First-principles data

Q: What does rVV10 give for AlB₃N₂As₂ [Pmm2]?
A: The lattice parameter along the a axis is 3.161 Å, the unit-cell edge length b is 6.652 Å, the length of lattice vector c is 5.503 Å, the density is 3.405 g/cc and the average nearest-neighbour interatomic distance is 1.639 Å.

Q: What does rev-vdW-DF2 give for rhombohedral CrCl₃?
A: The lattice parameter along the a axis is 5.948 Å, the length of lattice vector c is 17.10 Å, the density is 3.011 g/cc and the average nearest-neighbour interatomic distance is 2.341 Å.
As measured, it has a = 6 Å (FeCl3 type). As measured, CrCl3 (hexagonal) has a density of 2.87 g/cm³ (298 K).

Q: What does DFT (PBE) give for PbGe₇ [P3m1] (-2% axial strain in the [0001] direction)?
A: The lattice parameter along the a axis is 4.186 Å, the length of lattice vector c is 13.58 Å, the density is 5.768 g/cc, the average nearest-neighbour interatomic distance is 2.514 Å, the d_min(Pb–first shell) is 2.661 Å and the longest Pb–X distance (X = first-shell neighbor) is 2.717 Å.

Q: What does PBE+U give for LiNi₂BiO₄ [C2/m]?
A: The lattice parameter along the a axis is 9.781 Å, the unit-cell edge length b is 9.745 Å, the length of lattice vector c is 4.492 Å and the cell angle beta (conventional cell) is 90.70 degrees.

Task: estimate the DFT (PBEsol) result for Sr₂CaMoO₆ [Fm3̄m] (P = 4 GPa).
Answer: lattice parameter along the a axis 8.143 Å, density 5.010 g/cc, average nearest-neighbour interatomic distance 2.121 Å, d_min(O–first shell) 1.895 Å, longest O–X distance (X = first-shell neighbor) 1.895 Å and volumetric strain -2.908 %

Q: What does DFT (PBE) give for Y₄CoPt₆Ga₆ [Im3̄m]?
A: The lattice parameter along the a axis is 8.485 Å.

Task: estimate the DFT (PBEsol) result for RbKAu₂ [Fm3̄m].
Answer: lattice parameter along the a axis 7.906 Å, density 6.969 g/cc, average nearest-neighbour interatomic distance 3.423 Å, d_min(K–first shell) 3.423 Å and longest K–X distance (X = first-shell neighbor) 3.423 Å

Q: What does r2SCAN meta-GGA give for Sc₅Al₃N₈ [R3̄m] (-4.5% axial strain in the [11̄00] direction)?
A: The lattice parameter along the a axis is 2.986 Å, the length of lattice vector c is 60.38 Å, the density is 4.337 g/cc, the average nearest-neighbour interatomic distance is 2.073 Å, the d_min(Sc–first shell) is 2.164 Å and the longest Sc–X distance (X = first-shell neighbor) is 2.222 Å.